Calculated properties

At the r2SCAN level, MoWY2C3 [Cm] shows a dNN(W–C) of 2.02 angstrom, a dNN(Mo–C) of 2.04 angstrom and a dNN(Y–C) of 2.43 angstrom.